DFT results

We ran r²SCAN on Rh₆BaP₄ (space group P6̄m2, No. 187) and found that its energy of formation is -0.77 eV per atom.

When Au₂CaGe₂ (space group P4/nmm, No. 129) is calculated with r²SCAN, the energy of formation is -0.45 eV per atom.

We ran r²SCAN on LuSiB3O8 (space group P21/c) and found that its energy of formation is -2.96 eV per atom.

We ran r²SCAN+rVV10 on 12R-lead iodide and found that its energy of formation is -0.73 eV per atom. When PbI2 (CdI2 type, P-3m1) is measured, the formation enthalpy is -41.85 kcal/mol (298 K).